Task: estimate the r2SCAN+SOC result for LaCdIn5 in P4/mmm.
Answer: atomic volume 27.1 A^3/atom